Computed values

[optB88-vdW//r2SCAN+rVV10] clean (100) surface of TiC, reaction Ru(EtCp)2 → C14H17Ru* + H* (by C-H scission; Ru(EtCp)2 = bis(ethylcyclopentadienyl)ruthenium) at a full inhibitor layer of butanethiol (bound by BuSH → C4H9S* + H*; 2.5 per nm²), 1.21 nm² supercell (remark: not checked against measurements): reaction energy to the adsorbed products, relative to the separated reactants = 0.46 eV
[transition-state theory on rev-vdW-DF2//r2SCAN+rVV10] clean molybdenum (110) surface, MoF6 adsorbed on a full inhibitor layer of pyridine (bound by pyridine → C5H4N* + ½ H2; 4.6 per nm²), less one molecule per cell,, A = 1.54 nm², P = 10 Pa (remark: not checked against measurements; the inhibitors move aside, over an unknown barrier; with estimated vibrations): common logarithm of the fraction of sites occupied by the intact molecule at equilibrium at 400 °C, disregarding reactions = 0.0
[transition-state theory on r2SCAN+rVV10] Ru(0001) with 1 ML of H in fcc hollow sites, reaction MoOCl4 → MoCl4* + O*, A = 1.01 nm², P = 10 Pa (remark: this method missed its lab check on sticking probabilities; another reaction may be faster; crowded by its periodic images; the adsorbed molecule is an ion; with estimated vibrations): log10 of the attempt frequency for reaction from the adsorbed state in s⁻¹ at 250 °C = 12.6, log10[k(250 °C)/s⁻¹] for the adsorbed precursor state reacting = -4.0
[ωB97M-V//r2SCAN+rVV10] methylated amorphous SiO2 (a model of SiOCH), with 2.8 Si-CH3 and 1.4 OH per nm², carrying the product of Mo(CO)6 → Mo(CO)5* + CO, reaction Mo(CO)5* + H2 → Mo(CO)4(H2)* + CO, 1.45 nm² supercell (remark: not checked against measurements; one patch of a glass that a learned potential made; the slab may have a lower form): reaction energy to the adsorbed products, relative to the separated reactants = 0.71 eV, ΔE, separated reactants → separated products = 0.92 eV, ΔE_des (gaseous product) = 0.21 eV
[transition-state theory on r2SCAN+rVV10] a-Si3N4 with 4.3 NH2/nm² and 4.3 NH/nm², reaction [C8H18O3P]* + Ru(tmm)(CO)3 → [C8H18O3P]Ru(tmm)(CO)2* + CO (Ru(tmm)(CO)3 = tricarbonyl(trimethylenemethane)ruthenium) at a full inhibitor layer of octylphosphonic acid (bound by OctPO3H2 + NH2* → PC8H18O3* + NH3; 4.3 per nm²), less one molecule per cell,, A = 1.16 nm², P = 10 Pa (remark: not checked against measurements; a lower path may exist; a structure isn't fully relaxed; energies may be too low, as the slab itself rearranged; from a constrained structure, not a true saddle; its edge-sharing tetrahedra may be unusually reactive; one patch of a glass that a learned potential made; the final products' energy is unknown; the reference layer relaxed to a lower form; the slab has a lower form; with estimated vibrations): log₁₀ of the net reaction rate per surface site (s⁻¹) at 150 °C, side reactions ignored = -54.1, log₁₀ of the net reaction rate per surface site (s⁻¹) at 250 °C, side reactions ignored = -43.8, log₁₀ of the net reaction rate per surface site (s⁻¹) at 350 °C, side reactions ignored = -36.8
[rev-vdW-DF2//r2SCAN+rVV10] amorphous HfO2 surface bearing 6.7 OH groups per nm², HfCl4 adsorbed on a full inhibitor layer of trichloro(propyl)silane (bound by Si(nPr)Cl3 + H* → SiC3H7Cl2* + HCl; 2.5 per nm²), less one molecule per cell,, 1.19 nm² supercell (remark: not checked against measurements; one patch of a glass that a learned potential made): molecular adsorption energy (negative if bound) = -1.49 eV
[transition-state theory on optB88-vdW//r2SCAN+rVV10] hydroxylated (-111) surface of monoclinic ZrO2, with 4.5 bridging OH groups per nm², reaction O-H* + Zr(NMe2)4 → O-Zr(NMe2)3* + HNMe2 (Zr(NMe2)4 = tetrakis(dimethylamido)zirconium) at a full inhibitor layer of butanethiol (bound by BuSH + OH* → C4H9S* + H2O; 3.0 per nm²), less one molecule per cell,, A = 1.33 nm², P = 10 Pa (remark: not checked against measurements; an unconfirmed saddle; other bonds change too; with estimated vibrations): log₁₀ of the net reaction rate per surface site (s⁻¹) at 150 °C, side reactions ignored = 4.2, log₁₀ of the net reaction rate per surface site (s⁻¹) at 250 °C, side reactions ignored = 3.1, log₁₀ of the net reaction rate per surface site (s⁻¹) at 350 °C, side reactions ignored = 1.3
[r2SCAN+rVV10] Si(100)-(2×1), with one H on each dimer atom, reaction Si-H* + Mo(NtBu)2(NMe2)2 → Si-Mo(NtBu)2(NMe2)* + HNMe2 (Mo(NtBu)2(NMe2)2 = bis(tert-butylimido)bis(dimethylamido)molybdenum), 2.36 nm² cell (remark: not checked against measurements): ΔE, separated reactants → separated products = -0.42 eV
[transition-state theory on rev-vdW-DF2//r2SCAN+rVV10] clean (100) surface of TiN, reaction Mo(cht)(CO)3 → C10H7MoO3* + H* (by C-H scission, on the surface's metal atoms; Mo(cht)(CO)3 = tricarbonyl(cycloheptatriene)molybdenum) at a full inhibitor layer of ethanol (bound by EtOH → C2H5O* + ½ H2; 6.7 per nm²), less one molecule per cell,, A = 1.78 nm², P = 10 Pa (remark: not checked against measurements; a product has no bond to the surface, and might desorb; assumes that the H is carried off; with estimated vibrations): log₁₀ of the net reaction rate per surface site (s⁻¹) at 150 °C, side reactions ignored = -27.4, log₁₀ of the net reaction rate per surface site (s⁻¹) at 250 °C, side reactions ignored = -22.8, log₁₀ of the net reaction rate per surface site (s⁻¹) at 350 °C, side reactions ignored = -19.6
[transition-state theory on HSE06-D3(BJ)//r2SCAN+rVV10] Si0.5Ge0.5(100)-(2×1):H (1 H per dimer atom), tricarbonyl(2,3-dimethylbutadiene)ruthenium adsorbed, A = 1.22 nm², P = 10 Pa (remark: not checked against measurements; one random arrangement of the alloy): common logarithm of the fraction of sites occupied by the intact molecule at equilibrium at 250 °C, disregarding reactions = -8.0
[optB88-vdW//r2SCAN+rVV10] bare Cu(111), reaction Ru(EtCp)2 → C14H17Ru* + H* (by C-H scission; Ru(EtCp)2 = bis(ethylcyclopentadienyl)ruthenium) at a full inhibitor layer of butanoic acid (bound by nPrCOOH → C4H7O2* + ½ H2; 6.1 per nm²), less one molecule per cell,, 1.48 nm² cell (remark: not checked against measurements; an unconfirmed saddle; the inhibitors move aside, over an unknown barrier): saddle-point energy relative to the isolated reactants = 1.65 eV, activation barrier from the adsorbed state = 2.40 eV, change in transition-state energy on inhibition, inhibited minus uninhibited, most favourable site on each surface = 1.47 eV
[rev-vdW-DF2//r2SCAN+rVV10] amorphous Al2O3 surface bearing 7.2 OH groups per nm², reaction O-H* + SiH2Cl2 → O-SiH2Cl* + HCl, 1.11 nm² supercell (remark: r2SCAN+rVV10 missed its lab check on barriers; a lower path may exist; an adduct forms first, over the path's highest saddle; one patch of a glass that a learned potential made; the saddle covers only part of the step; the slab has a lower form): transition-state energy of an earlier step on adsorption (relative to the separated reactants) = -0.30 eV
[rev-vdW-DF2//r2SCAN+rVV10] clean platinum (111) surface, reaction C5H4N* + H2 → pyridine + H* at a full inhibitor layer of pyridine (bound by pyridine → C5H4N* + ½ H2; 4.2 per nm²), 1.67 nm² supercell (remark: r2SCAN+rVV10 missed its lab check on layers' densities and losses): activation barrier from the adsorbed state = 0.44 eV, saddle-point energy relative to the isolated reactants = 0.39 eV, max ΔE‡ from a minimum on the path = 0.53 eV, reaction energy to the adsorbed products, relative to the separated reactants = -0.29 eV, ΔE, separated reactants → separated products = 0.63 eV, annealed-surface reaction energy, separated reactants to separated products = 0.54 eV
[transition-state theory on optB88-vdW//r2SCAN+rVV10] bare W(110), reaction C6H13F3NSi* → C3H4F3* + C3H9NSi* at a full inhibitor layer of (dimethylamino)dimethyl(3,3,3-trifluoropropyl)silane (bound by SiMe2(C2H4CF3)(NMe2) → SiC6H13NF3* + CH3*; 1.3 per nm²), 1.48 nm² cell (remark: r2SCAN+rVV10 missed its lab check on layers' densities and losses; the products may lie far above their lowest places; with estimated vibrations): log10 of the reverse rate constant in s⁻¹ at 250 °C = 7.6
[transition-state theory on r2SCAN+rVV10 (no better than guessing on published processes)] bare β-Mo2N(001) versus amorphous SiO2 with 4.1 OH per nm², initial uptake of HfCl4 with no inhibitor, 10 Pa precursor partial pressure (remark: this method missed its lab check on sticking probabilities; first steps on ideal surfaces, not a film's selectivity; one patch of a glass that a learned potential made; the slab has a lower form; this approach missed its lab check on selectivity; uptake on Mo2N(001) may be too high): log₁₀ of the uptake-rate ratio of Mo2N(001) to SiO2 at 150 °C = 0.0, log₁₀ of the uptake-rate ratio of Mo2N(001) to SiO2 at 250 °C = 0.0, log₁₀ of the uptake-rate ratio of Mo2N(001) to SiO2 at 350 °C = 0.0
[transition-state theory on r2SCAN+rVV10] distorted cubic TaN(100), bare, HfCl4 adsorbed on a full inhibitor layer of pyridine (bound by pyridine → C5H4N* + ½ H2; 5.2 per nm²), less one molecule per cell,, 1.54 nm² supercell (remark: not checked against measurements; the ideal slab's distortion is peculiar to this cell; with estimated vibrations): kB T² d ln k_des/dT for molecular desorption at 250 °C = 2.08 eV, log10(ν_des / s⁻¹) for desorption of the intact molecule at 250 °C = 18.0, log10(k_des/s⁻¹) for molecular desorption at 150 °C = -6.8, log10(k_des/s⁻¹) for molecular desorption at 250 °C = -2.1, log10(k_des/s⁻¹) for molecular desorption at 350 °C = 1.1
[r2SCAN+rVV10] clean cobalt (0001) surface, reaction CoCp(CO)2 → Co(C5H5)(CO)* + CO* (CoCp(CO)2 = dicarbonyl(cyclopentadienyl)cobalt) at a full inhibitor layer of acetylacetone (enol) (bound by Hacac → C5H7O2* + ½ H2; 2.7 per nm²), 1.47 nm² supercell (remark: not checked against measurements; from a constrained structure, not a true saddle; the inhibitors move aside, over an unknown barrier; the top may be a constrained point on the way into the layer): saddle-point energy relative to the isolated reactants = 0.95 eV, change in transition-state energy on inhibition, inhibited minus uninhibited, most favourable site on each surface = 3.48 eV
[transition-state theory on ωB97M-V//r2SCAN+rVV10] hydroxylated (0001) surface of hexagonal La2O3 with 10.0 OH groups per nm², reaction C6H6N* + H* → aniline at a full inhibitor layer of aniline (bound by aniline + OH* → C6H6N* + H2O; 3.3 per nm²), 1.20 nm² supercell (remark: r2SCAN+rVV10 missed its lab check on layers' densities and losses; other bonds change too; the slab has a lower form; the surface has many forms, and lower ones may exist): Arrhenius activation energy for product desorption into the gas phase at 250 °C = 1.02 eV, log10 of the rate coefficient for desorption of the gaseous product in s⁻¹ at 250 °C = 8.1
[r2SCAN+rVV10] clean rhodium (111) surface, reaction [C6H5N]H* + Ru(EtCp)2 → [C6H5N]Ru(EtCp)* + EtCpH (Ru(EtCp)2 = bis(ethylcyclopentadienyl)ruthenium) at a full inhibitor layer of aniline (bound by aniline → C6H6N* + ½ H2; 3.0 per nm²), 0.99 nm² supercell (remark: not checked against measurements; r2SCAN+rVV10's magnetism here may be an artefact): saddle-point energy relative to the isolated reactants = 1.61 eV, reaction energy to the adsorbed products, relative to the separated reactants = 1.41 eV, ΔE, separated reactants → separated products = 2.08 eV
[r2SCAN+rVV10] bare WC(0001), ending in W, reaction Ru(EtCp)2 → C14H17Ru* + H* (by C-H scission; Ru(EtCp)2 = bis(ethylcyclopentadienyl)ruthenium) at a full inhibitor layer of (dimethylamino)trimethylsilane (bound by SiMe3(NMe2) → SiC4H12N* + CH3*; 1.1 per nm²), 0.88 nm² cell (remark: an unconfirmed saddle): QTAIM charge of the reacting W atom at the transition state = 0.93 e, QTAIM charge of the reacting C atom at the transition state = -0.34 e, QTAIM charge of the reacting H atom at the transition state = -0.10 e
[optB88-vdW//r2SCAN+rVV10] OH-terminated a-MoO3 (4.1 OH/nm²) as a model for molybdenum native oxide, bis(ethylcyclopentadienyl)ruthenium adsorbed on a full inhibitor layer of aniline (bound by aniline + OH* → C6H6N* + H2O; 2.7 per nm²), 1.46 nm² supercell (remark: not checked against measurements; one patch of a glass that a learned potential made): molecular adsorption energy (negative if bound) = -1.28 eV